Computed values

According to hybrid DFT (HSE06), CaThN2 (R-3m) has a volume of 16.7 Å³/atom.
At the derived from HSE06 and from r2SCAN's bands with HSE06's correction to the gap (with spin-orbit coupling) level, ordered AuBr$_{0.5}$Cl$_{0.5}$ (Pmma, orthorhombic) (temperature: 300, carriers: holes, doping: 19) shows a calculated band gap with spin-orbit coupling of 2.51 eV.
According to hybrid DFT (HSE06), AlSiP (Imm2, orthorhombic) has a calculated band gap of 1.73 eV.
At the Boltzmann equation in PET-MAD, on a structure that the potential relaxed and DFT didn't level, CuRhO2 (P63/mmc) (temperature: 300) shows a share of the lattice thermal conductivity that is tunnelling between modes at 300 K by the Boltzmann equation in a learned potential of 0.0 %, a share of the heat-carrying phonons' scattering that is by four-phonon collisions at 300 K by the Boltzmann equation in a learned potential of 15 % and a free path beyond which half of the heat is carried at 300 K by the Boltzmann equation in a learned potential of 91.1 nm.
According to hybrid DFT (HSE06), potassium lutetium selenide (KLuSe$_2$) (R$\bar{3}$m, rhombohedral) has a calculated band gap of 2.86 eV.
At the DFT (PBEsol) level, Li6Co7Al16 (Fm-3m) (wavelength: 633, thickness: 10) shows a least plasma energy over polarisations of 2.77 eV, a ratio of the second-greatest to the greatest of the three principal plasma energies of 1, a reflectance at 633 nm of 36 %, a plasmonic quality −ε1/ε2 at 633 nm of 0.00, a lightness L* of 69 and a redness a* of -2.
At the DFT (r2SCAN) level, Rb$_2$Mg$_2$HF$_5$ (P4/mmm, tetragonal) shows a volume of 13.4 Å³/atom.
At the hybrid DFT (HSE06) level, K2Mg(SeO3)2 (R-3m) shows a calculated least direct gap of 6.10 eV.